DFT results

At the DFT-PBE level, FePtPd6 (Cmcm) shows an electronic density of states near the Fermi level (within about 0.4 eV) of 1.189 states/eV per atom, a spin polarization near EF of -28.69 % and a maximum site-projected spin moment of 3.389 μ_B.
At the PBE+D3 level, tetragonal AgCa2Ge (P4/mmm) (remark: doubtful: the average over energy may be far from the value at the Fermi level itself, and can even change the other way) shows an electronic density of states near the Fermi level (within about 0.4 eV) of 0.376 states/eV per atom.